Computed values

According to DFT-r2SCAN, AlB2-type LuB2 (P6/mmm, #191) has a basal-plane ρλ of 10.30 10⁻¹⁶ Ω m², a ρ × λ parallel to the c axis of 12.40 10⁻¹⁶ Ω m², a Voigt-Reuss-Hill Poisson ratio ν_VRH of 0.124, a polycrystalline longitudinal sound velocity of 6.601 km/s, a polycrystalline shear wave velocity of 4.325 km/s and a θD from elastic constants of 632.1 K.